compound; symmetry; system; theory; remark; result
Ca3In2Cl8; R-3m; -; r2SCAN+U, scaled to measurement; -; energy of Mn²⁺'s emission from r2SCAN+U 1.98 eV
spinel ZnGa₂O₄; -; -; G0W0@r2SCAN; -; calculated band gap by G0W0 5.00 eV
cubic Fe₃Co₄Ge; Im-3m, No. 229; -; DFT (r2SCAN); -; magnetic moment 1.96 μB/atom
orthorhombic TiTa₄W₃; Pmmm, No. 47; (001) facet; RPBE; -; adsorption energy of H by RPBE -0.963 eV
cubic pyrochlore Ca₂Ta₂O₇; -; Ga interstitial; the study of a defect (r2SCAN, against HSE06's band edges); -; "defect's formation energy in mid-gap, under the growth that favours it 1.58 eV; interstitial's formation energy in mid-gap, from its element 1.58 eV"
rhombohedral Hf₅Sn₂C₃; R-3m, No. 166; -; DFT (r2SCAN); -; volume 16.4 Å³/atom
orthorhombic LaCo₁₀Ga₃; Fmm2, No. 42; -; DFT (r2SCAN); -; formation energy -0.13 eV/atom
tetragonal ordered Cd₀.₅Zn₀.₅SnAs₂; I-4, No. 82; substitutional Bi impurity at the Cd site; a hydrogen-like model (on r2SCAN's band mass); a hydrogen-like estimate; defect's donor level by HSE06, below the conduction-band bottom 0.00 eV
hexagonal Mn₂Ge; P6₃/mmc, No. 194; -; DFT (r2SCAN); -; "largest atomic moment 3.84 μB; magnetisation 0.00 T; size of the spin polarisation at Fermi level 0.00 %; lead of parallel spins over the best other order -43 meV per magnetic atom"
melilite-type Ba₂CuGe₂O₇; -; -; hybrid DFT (HSE06); -; volume 16.4 Å³/atom
tetragonal Ba₂₄Ge₇WO₄₀; I-4m2, No. 119; -; r2SCANh; -; "density 6.14 g/cm³; energy above competing phases 40 meV/atom"
rhombohedral Zr₂MnFe₃; R-3m, No. 166; (11-20) facet; DFT (r2SCAN); -; surface energy 2.38 J/m2
HgCdPCl; Pmma; (001) surface; r2SCAN+rVV10; -; ionization potential 6.03 eV
tetragonal ZrAl₂Ge; I4/mmm, No. 139; (110) facet; DFT (PBEsol); -; work function 4.09 eV
CdC2O2N2H6I2; P-1; (10-1) surface; r2SCAN+rVV10; -; surface energy 0.24 J/m2
CuC2S2O6F6; P-1; -; r2SCAN+U+rVV10; -; bulk modulus 21 GPa
CsCuTe3; C2/c; -; hybrid DFT (HSE06); -; formation energy -0.47 eV/atom
triclinic Cd₈Zn₈OSe₇S₈; P1, No. 1; -; DFT (r2SCAN); -; magnetic moment 0.00 μB/atom
triclinic Au₉Ge₂O₈(NO₃); P1, No. 1; -; DFT (r2SCAN); -; bulk modulus 47 GPa
triclinic MgAuF₅; P-1, No. 2; -; QSGW with the vertex; -; "band gap by QSGW with the vertex 7.54 eV; least direct gap by QSGW with the vertex 7.61 eV"
rhombohedral LiSr₃TaO₆; R-3c, No. 167; -; hybrid DFT (HSE06); -; calculated band gap 5.43 eV
rhombohedral Ca3SiO5; R3m; -; hybrid DFT (HSE06); -; calculated band gap 4.82 eV
orthorhombic Hf₄ZrN₆; Cmcm, No. 63; (001) facet; the study of adsorption in HSE06+D4 (starting from r2SCAN's structures); -; adsorption energy of CO by HSE06+D4 -0.99 eV
cubic SrGeO₃; Pm-3m, No. 221; -; HSEsol; -; formation energy -2.40 eV/atom
hexagonal ReIr; P-6m2, No. 187; -; DFT (r2SCAN); -; volume 14.3 Å³/atom
B2 ScRh; Pm-3m, No. 221; neutral Rh vacancy; DFT (r2SCAN); -; change of the net moment by a vacancy 0.00 μB
CuAu-ordered GaAlAs2; P-4m2; -; HSEsol; -; magnetic moment 0.00 μB/atom
hexagonal BaPt₅; P6/mmm, No. 191; -; DFT (r2SCAN); -; "shear modulus 67 GPa; Young's modulus 176 GPa"
GdMoO4F; P21/c; -; r2SCAN+U; -; bulk modulus 86 GPa
t-BaSnF₄; -; scheme: MBD-FI, parts: layers; HSE06+TS (on r2SCAN+rVV10's structures); -; exfoliation energy in HSE06+TS 29.6 meV/Å²
orthorhombic BaMg₅Ag₂; Immm, No. 71; -; DFT (r2SCAN); -; "shear modulus 16 GPa; Young's modulus 42 GPa"
monoclinic Cu₂GeO₃; Cc, No. 9; Ga interstitial; a hydrogen-like model (on r2SCAN's band mass); a hydrogen-like estimate; "defect's donor level, below the conduction-band bottom 0.09 eV; defect's deepest level, from the nearer band edge 0.09 eV"